{"compound": "trigonal silver aluminum gallium selenide (Ag₃AlGa₂Se₆)", "space_group": "P31m, No. 157", "method": "mTASK", "remark": "doubtful", "harmonic mean of the directional hole effective masses [m_0]": 0.487}